Calculated properties

[PBEsol+DMFT] HfPd9Ga2 [P4/mmm, no. 123], on the lattice of HfPd9Sn2: computed band gap = 0.00 eV
[DFT-PBEsol] Zr7Rh6 [R-3m]: computed band gap = 0.00 eV
[DD-PBE0] C2Cl4N3P [Cmcm], at 2 GPa: computed band gap = 5.94 eV
[GW (G0W0 from PBEsol)] B2F3I3 [P-6, no. 174], at 1 GPa: computed band gap = 4.58 eV